{"formula": "Y2GeSiO7", "sg": "#8", "case": "+1.5% (010) biaxial strain", "xc": "PBE", "electron effective mass [mₑ]": 0.48}
{"formula": "beta-copper(I) chloride", "case": "[1-100] axis strained uniaxially by +0.8%", "observed": "unstrained CuCl (phase not stated): electron mass 0.43 m_e (derived from exciton-electron collision model and exciton reduced mass 0.39, H-band luminescence shift)", "xc": "GFN1-xTB (tight binding)", "electron effective mass [mₑ]": 0.40}
{"formula": "AlGaBN3", "sg": "#8", "case": "P = 4 GPa", "xc": "r2SCAN+D3(BJ)", "electron effective mass [mₑ]": 0.61}
{"formula": "BiAgF4", "sg": "#166", "xc": "r2SCAN+D3(BJ)", "electron effective mass [mₑ]": 0.76}
{"formula": "Zn4CdMg3S8", "sg": "#6", "xc": "PBE", "electron effective mass [mₑ]": 0.20}
{"formula": "InAl2Sc3N6", "sg": "#157", "xc": "PBEsol", "electron effective mass [mₑ]": 0.30}
{"formula": "ordered In0.5Al1.5S3", "sg": "#8", "xc": "LDA", "electron effective mass [mₑ]": 0.56}
{"formula": "zinc-blende GeC", "sg": "F-43m", "case": "-1.5% biaxial strain in the (110) plane", "xc": "GFN1-xTB (tight binding)", "electron effective mass [mₑ]": 0.36}
{"formula": "potassium orthostannate", "sg": "#2", "case": "-1.5% (001) biaxial strain", "xc": "PBEsol", "electron effective mass [mₑ]": 0.46}
{"formula": "ordered MoSe0.75S1.25", "sg": "#8", "case": "-1.2% (100) biaxial strain", "xc": "PBE+D3(BJ)", "remark": "doubtful", "electron effective mass [mₑ]": 0.51}
{"formula": "TiAl2SrO6", "sg": "#121", "xc": "r2SCAN", "electron effective mass [mₑ]": 1.43}
{"formula": "ZnMgGe2O6", "sg": "#146", "case": "uniaxial strain ∥ [11-20]: +2.4%, transverse dimensions constant", "xc": "PBEsol", "electron effective mass [mₑ]": 0.26}